Computed values

Compound; Symmetry; System; Theory; Remark; Néel temperature by the fit to orders in HSE06 [K]; observed
Ba3Fe2O6; I4/mmm, #139; transition: Néel; HSE06 fit to orders, Monte Carlo; -; 263; -
CuMnO2; C2/m, #12; transition: Néel; HSE06 fit to orders, Monte Carlo; from a model that lacks a coupling along its rows; 31; Néel temperature 65 K (crednerite)